DFT results

| Compound | Symmetry | System | Method | Remark | Result |
|---|---|---|---|---|---|
| tetragonal AlBa2 | I4/mmm | neutral Al vacancy defect (VAl), 27 atoms/cell | HSE06 hybrid DFT | - | density of states within about 0.4 eV of the Fermi energy 0.788 states/eV per atom |
| Rb2AsP2 | Fmmm | neutral P-on-As antisite, 50-atom cell | DFT-LDA | - | theoretical largest gap near E_F 0.391 eV; theoretical E_gap (HOMO-LUMO) 0.391 eV |
| cubic Al4Mn3O12Y | Im-3 | - | HSE06 hybrid DFT | not the ground state | theoretical largest gap near E_F 4.249 eV; theoretical E_gap (HOMO-LUMO) 4.249 eV; maximum site-projected spin moment 3.829 μB |
| Ti4GeSi | P4/mcc | (101) surface, 7.7 Å film | r2SCAN+SOC | - | density of states within about 0.2 eV of the Fermi energy 0.818 states/eV per atom |
| monoclinic Bi2GaSbTe6 | Pm | - | HSE06 hybrid DFT | doubtful: it includes the strain energy of another functional's geometry | formation enthalpy -0.20 eV atom⁻¹ |
| orthorhombic Al3NiTi | Cmcm | - | MACE-MPA-0 (machine-learned potential) | doubtful: it relaxed to a cell whose proportions differ from the given one's by over 8% | polycrystalline shear wave velocity 3.097 km s⁻¹; Debye temperature derived from elastic moduli 423.1 K |
| (010) monoclinic Si surface | P2_1/m | 3.8 Å film with H-terminated surfaces | HLE16 | - | valence band maximum below the vacuum level 6.96 eV |
| (110) tetragonal OSeZn2 surface | I-42d | 5.4 Å thick layer | HSE06 hybrid DFT | - | theoretical lowest direct band-gap energy E_dir 2.735 eV |